Simulation summary

Calculations on an O atom (bonded to 1 In and 2 Ga; 3.92 Å from the defect) at interstitial H (charge +1; as a hydroxyl; nearest metals Zn at 2.2 Å, Zn at 2.4 Å, Ga at 2.4 Å, Zn at 2.5 Å and Zn at 2.5 Å) in amorphous phase of In-Ga-Zn-O with 1:3:2 cation stoichiometry with HSE06 on r²SCAN geometries (remark: such values missed their lab check; a learned potential made the glass) yield a nuclear quadrupole coupling constant C_Q of ¹⁷O of 5.42 MHz.
Calculations on an N atom (in C8H23HfN4; bonded to N, 2 C and Hf) of the adsorbed product of the step O-Hf(NEtMe)3* + Me2NNH2 → O-Hf(NEtMe)2(NHNMe2)* + HNEtMe (earlier: Hf(NEtMe)4 binds at O-H and loses NEtMe as HNEtMe) on (101) surface of α-cristobalite SiO2 with a single-silanol density of 4.9 nm⁻² (coverage 0.61 per nm²) with PBEsol ΔSCF on r²SCAN+rVV10 geometries (remark: its lab check passed, but had no case like this; the product may have lower forms) yield a binding energy E_b of the nitrogen 1s level with respect to the vacuum level of the surface without adsorbates (calibrated to one measured line) of 405.94 eV.